First-principles data

PBEsol+DMFT gives monoclinic Ti2TaNbC3 [Cm, No. 8] a calculated E_g of 0.00 eV.

DFT (PBEsol) predicts that orthorhombic CsMg3CdBi3 [Pmm2, No. 25] has a lowest optical phonon frequency at Γ (imaginary shown as negative) of 29.97 cm^-1.